With GW (G0W0 from PBE), we obtain for AlBN2 in P-6m2 a calculated smallest direct gap of 3.751 eV.
Calculations on AlIn₃N₄ in #156 with DFT-r2SCAN yield a calculated smallest direct gap of 0.504 eV.
Calculations on lithium oxide (Li₂O) in #224 with DFT-HSE06 yield a calculated smallest direct gap of 4.731 eV.
With DFT-PBEsol, we obtain for NbLi₃S₄ in #215 (+0.75% biaxial strain in the (001) plane) a calculated smallest direct gap of 3.074 eV.
With HSE06@PBE, we obtain for AlGa₃In₂N₆ in #6 (-0.75% biaxial strain in the (001) plane) a calculated smallest direct gap of 1.599 eV.
Calculations on Cd2InVO6 in C2/m (-1% uniaxial strain along [001]) with DFT-PBE yield a calculated smallest direct gap of 1.319 eV.
Calculations on AlGaInP₃ in #156 (+1.5% shear strain between [0001] and [11-20]) with GW (G0W0 from PBE) yield a calculated smallest direct gap of 1.624 eV.
With GW (G0W0 from PBE), we obtain for Al3P2As in P3m1 a calculated smallest direct gap of 3.128 eV.
With DFT-PBEsol, we obtain for Zn3HgSTe3 in Pmm2 a calculated smallest direct gap of 0.503 eV.
With DFT-HSE06, we obtain for Zr₂LaKSe₆ in #123 (at 6 GPa) (remark: doubtful: the step to a band edge, which was taken from another method's bands, may not hold here) a calculated smallest direct gap of 0.684 eV.
With HSE06@PBE, we obtain for Zn₂MgCdTe₄ in #25 (+4.5% uniaxial strain along [010]) a calculated smallest direct gap of 1.694 eV.
Calculations on galena (lead sulfide) (at 2 GPa) with WC (remark: doubtful: the gap is so narrow that the bands may be crossed or inverted) yield a calculated smallest direct gap of 0.062 eV. Measurements on PbS (rocksalt, Fm-3m) at ambient pressure find a smallest direct gap of 0.41 eV (300 K, direct).